DFT results

Crystal	Space group	Case	Method	Remark	Result
ZrCdS3	R-3c	-	PBEsol	doubtful	mean distance to the nearest neighbour 2.488 Å
L10 FeNi(110) surface	P4/mmm	10.7 Å thin film	PBE	-	work function 4.59 eV
PbFBr	P4/nmm	S dopant on a Br site (S_Br), on 1 of 8 sublattice sites	PBEsol	-	net spin moment of the cell 0.994 μB; largest spin moment on one atom 0.437 μB
AgP2	P21/c	-	PBE	-	computed smallest direct gap 0.659 eV
MoWN2	Pmm2	neutral Mo vacancy (V_Mo), 32-site supercell	LDA	-	density of states within about 0.4 eV of the Fermi level 0.435 states/eV per atom
Cu3Ni2(001) surface	C2/m	11.8 Å thin film	r2SCAN	-	density of states within about 0.2 eV of the Fermi level 0.935 states/eV per atom
Al2BP3(100) surface	I-4m2	7.2 Å thin film	PBEsol	-	mean distance to the nearest neighbour 2.157 Å; distance between the film's outermost nuclei 5.846 Å; shortest distance between two atoms 1.926 Å
Sc2PCl2I	-	isolated sheet	PBEsol	-	ionization potential 4.70 eV
Mo4S3Te5	Cm	As dopant on a S site (As_S) (site 3 of 3), 8.33% As substitution	r²SCAN+rVV10	-	lattice constant a 27.93 Å; lattice constant b 3.411 Å; lattice constant c 5.891 Å; mean distance from the doped site to its 3 nearest neighbours 2.550 Å; change in volume per atom -0.477 %
BiRh	-	(10-10)-oriented slab, about 7 Å thick, with zinc in place of the outermost bismuth	PBE	-	mean distance to the nearest neighbour 2.613 Å; height between the outermost atoms 4.460 Å; distance from a replaced site to the nearest atom of the rest of the film 2.575 Å
Al2Ni3Be(010) surface	Cmmm	18.0 Å thin film	PBE	-	density of states within about 0.2 eV of the Fermi level 0.482 states/eV per atom
cubic Ag2O(111) surface	-	5.4 Å thin film	PBE+D3(BJ)	-	electron affinity 4.65 eV